First-principles data

Crystal  Symmetry  Method  Net moment [μB per atom]
NaCuHfSe3  Pnma  r²SCAN  0.00